{"compound": "PtPd3Ag2", "space_group": "P21/m", "method": "EV93", "DOS near EF (about ±0.4 eV) [states/eV per atom]": 0.972}
{"compound": "WGeSi", "space_group": "I4mm", "method": "PBEsol", "remark": "doubtful: it relaxed to a cell whose proportions differ from the given one's by over 8%", "DOS near EF (about ±0.4 eV) [states/eV per atom]": 0.206}
{"compound": "Ti2ZrHfSi8", "space_group": "Pmm2", "system": "Sc replacing Zr, 1-in-4 replacement", "method": "PBEsol", "DOS near EF (about ±0.4 eV) [states/eV per atom]": 0.251}
{"compound": "MgCo2Si", "space_group": "Immm", "method": "WC", "DOS near EF (about ±0.4 eV) [states/eV per atom]": 0.546}
{"compound": "RhNb", "space_group": "P4/mmm", "system": "Co replacing Nb, 1-in-16 replacement", "method": "HSE06", "DOS near EF (about ±0.4 eV) [states/eV per atom]": 0.551}
{"compound": "H3Fe2O3Cl", "space_group": "R-3m", "system": "Cu replacing Fe (4-fold site), 1-in-8 replacement", "method": "PBEsol", "DOS near EF (about ±0.4 eV) [states/eV per atom]": 0.503, "degree of spin polarisation around EF [%]": -93.09, "total spin moment ms of the cell [μB]": 29, "maximum spin magnetic moment on a single atom [μB]": 3.638}
{"compound": "Nb2Ta3HfN6", "space_group": "P3m1", "system": "neutral Hf vacancy, 48 atoms per supercell", "method": "HSE06", "DOS near EF (about ±0.4 eV) [states/eV per atom]": 0.179}
{"compound": "Ga2Al2N3As", "space_group": "P1", "system": "neutral Ga vacancy (site 3 of 4), 32-atom cell", "method": "PBEsol", "DOS near EF (about ±0.4 eV) [states/eV per atom]": 0.130}
{"compound": "Ga3Ba2Si", "space_group": "P-6m2", "system": "Sb replacing Si, 1-in-4 replacement", "method": "r²SCAN+SOC", "DOS near EF (about ±0.4 eV) [states/eV per atom]": 0.453}
{"compound": "Mo4CrTa", "space_group": "P2/m", "method": "LDA", "DOS near EF (about ±0.4 eV) [states/eV per atom]": 0.611}
{"compound": "ScZrBi", "space_group": "I4/mmm", "system": "neutral Sc vacancy, 30-atom cell", "method": "r²SCAN+SOC", "DOS near EF (about ±0.4 eV) [states/eV per atom]": 0.916}
{"compound": "AlRh6V", "space_group": "P4/mmm", "method": "rMS-RPBEl", "DOS near EF (about ±0.4 eV) [states/eV per atom]": 0.778}